Simulation summary

According to r²SCAN, SrVN₂(001) surface (space group P2₁/c) (terminated by Sr over N) has a half the trace of the surface stress tensor (tensile positive) of -0.1 N/m. According to r2SCAN+rVV10 with HSE06 band edges, Pr on Zn's site in MgZnSe2 (space group Cm) (site 2a at 0.49 0 0.49, in the growth that favours it most) (remark: further charges may be stable) has a formation energy with the Fermi level at midgap of 1.42 eV. According to r2SCAN+U, the (100) surface of Ba2Ti6O13 (space group C2/m) (ending in half a plane of O over Ba) has a surface energy per unit area of 0.94 J/m^2. At the HSE level, substitutional Zr on the Sc site in zircon-type ScVO₄ (remark: further charges may be stable) shows a free-to-bound emission linewidth at room temperature (hole capture in charge state 0) of 0.79 eV.